First-principles data

- bare monoclinic HfO2(-111), gain peak (mostly the antisymmetric C-H stretch of CH3 bonded to Si) in the infrared difference spectrum (after less before, reacting groups only, field normal to the surface, 20 cm-1 line width) of the step SiMe3(NMe2) → SiMe3* + NMe2*, 1.3 nm² cell: r2SCAN+rVV10 (remark: not checked against measurements; the product may have lower forms) IR band strength gained per cell, quoted for a single line with the same peak height 19 km/mol
- a-Al2O3 with an OH site density of 7.2 sites/nm², reaction Mo(CO)6 → Mo(CO)5* + CO at a full inhibitor layer of (dimethylamino)trimethylsilane (bound by SiMe3(NMe2) + H* → SiC3H9* + C2H7N; 2.7 per nm²), 1.11 nm² supercell: optB88-vdW//r2SCAN+rVV10 (remark: not checked against measurements; one patch of a glass that a learned potential made; the slab has a lower form) adsorbed-product state energy with respect to the isolated reactants 1.29 eV